Calculated properties

## monoclinic Zr3Co2Si4 (C2/m)
DFT-r2SCAN results
density of states at the Fermi level: 0.30 per eV per atom

## triclinic Ba2Zn7F18 (P-1)
DFT-r2SCAN results
shear modulus μ: 31.3 GPa
modulus of elasticity: 82.9 GPa
ν: 0.33
ρ: 5.23 g/cm3
hydrostatic bulk modulus: 78.7 GPa
universal anisotropy index A^U: 0.18

## monoclinic C10H16O2 (Cc)
r²SCAN+rVV10 results
shear modulus μ: 8.9 GPa
modulus of elasticity: 22.2 GPa
ν: 0.24
ρ: 1.33 g/cm3
hydrostatic bulk modulus: 14.2 GPa
universal anisotropy index A^U: 0.63

## Zr2ZnP (P21/m)
DFT-r2SCAN results
electric field gradient Vzz at Zn: -4.39 ×10²¹ V/m²
asymmetry parameter η of the Zn EFG tensor: 0.91
magnitude of e²qQ/h at the Zn site: 12.9 MHz
highest Zn NQR frequency: 3.47 MHz
electric field gradient Vzz at P: 2.04 ×10²¹ V/m²
asymmetry parameter η of the P EFG tensor: 0.69

## monoclinic Ba2ZnSi2 (C2/m)
DFT-r2SCAN results
nearest-neighbour spacing d(Si–Si): 2.40 Å
shortest Zn–Si distance: 2.56 Å
shortest Ba–Si distance: 3.29 Å
shortest Ba–Zn distance: 3.37 Å

## TiPdPtIn (F-43m)
DFT-r2SCAN results
intraband plasma frequency: 3.99 eV
rms electron group velocity at EF: 3.60 ×10⁵ m/s
λ × ρ0: 11.8 ×10⁻¹⁶ Ω m²

## La12Pd5Sn (Immm)
DFT-r2SCAN results
intraband plasma frequency: 2.01 eV
rms electron group velocity at EF: 2.24 ×10⁵ m/s
λ × ρ0: 29.6 ×10⁻¹⁶ Ω m²
lowest free-carrier plasma energy: 1.98 eV
plasma frequency along the direction where it is highest: 2.05 eV
ρλ product along the best axis: 28.8 ×10⁻¹⁶ Ω m²

## cubic NbFe4Ru (F-43m)
DFT-r2SCAN results
imaginary part of the interband dielectric function at 0.5 eV: 60
imaginary part of the interband dielectric function at 0.75 eV: 57
imaginary part of the interband dielectric function at 1 eV: 41
imaginary part of the interband dielectric function at 1.25 eV: 35
imaginary part of the interband dielectric function at 1.5 eV: 39
imaginary part of the interband dielectric function at 2 eV: 34

## orthorhombic Sr3C3H2 (Cmcm)
DFT-r2SCAN results
conduction-band effective mass along c: 0.37 m0
electron effective mass along the a axis: 0.78 m0
electron mass parallel to the b-axis: 1.2 m0

## Zr2CuAl3 (R-3m)
DFT-r2SCAN results
magnetic moment at the Zr site: 0.46 Bohr magnetons
magnetic moment at the Cu site: 0.03 Bohr magnetons

## Mn4(P4O13)(PO4)(P2O7) (P-1)
r²SCAN+U shifted to the HSE06 gap results
refractive index for 589 nm light polarised at an angle of 11° to the b-axis: 1.87
n (λ = 589 nm, E at 28° to c): 1.98
index of refraction at 19° to the a-axis for a wavelength of 589 nm: 2.06

## tetragonal La2Pd3PtSn4 (P-4m2)
DFT-r2SCAN results
hyperbolic window width: 0.00 eV
mean interband ε″ (800–2500 nm): 27